Computed values

r2SCAN predicts that diffusion of the pair of substitutional Si and a vacancy on Ti sites along the Σ5 (001) twist grain boundary in rock-salt TiN (remark: not checked against measurements) has a segregation energy relative to the same defect in bulk TiN (negative = favourable) of -2.23 eV.